First-principles data

- α-cristobalite SiO2(101) at a hydroxyl coverage of 4.9 nm⁻² (one OH per silanol Si), reaction O-SiH2(NHtBu)* + iPrOH → O-SiH2(OiPr)* + tBuNH2 (co-reactant's ligand exchange; following O-H* + SiH2(NHtBu)2 → O-SiH2(NHtBu)* + tBuNH2; the grafted Si is bonded to one O of the surface), calculated in a cell of 1.63 square nanometers: HSE06-D3(BJ)//r2SCAN+rVV10 (remark: not checked against measurements) reactant adsorption energy (negative if bound) -0.89 eV, ΔE_rxn (separated reactants → separated products) -0.11 eV, energy of the separated products relative to the separated reactants for the best site identified -0.28 eV